First-principles data

HSE06 hybrid DFT predicts that HfSr2O4 (Pbam) (remark: without LO-TO splitting) has a highest Γ-point phonon frequency of 647 1/cm.